DFT results

compound & case & functional & remark & segregation energy at the preferred site with respect to the substitutional position in bulk W (negative = exothermic) [eV] \\
\hline
Ni at the Σ3 (111)[1$\bar{1}$0] symmetric tilt grain boundary of bcc W & one solute atom per 0.70 nm² & GGA-PBEsol & the same calculation in r2SCAN missed its lab check & -1.86 \\